{"formula": "Ti2N2O", "sg": "I4/mmm", "xc": "GGA-PBEsol", "remark": "doubtful", "mean high-frequency relative permittivity": 9.809, "mean long-wavelength refractive index": 3.132}
{"formula": "Mg2YSi2", "sg": "P4/mmm", "xc": "HSE12", "mean atomic volume [A^3/atom]": 20}
{"formula": "AgAuSrSnCl6", "sg": "R3", "xc": "MACE-MPA-0 (machine-learned potential)", "maximum zone-centre vibrational frequency of the computational cell [cm⁻¹]": 232.8}
{"formula": "Ba2SrCa3As6", "sg": "R32", "xc": "r²SCAN", "mean atomic volume [A^3/atom]": 31}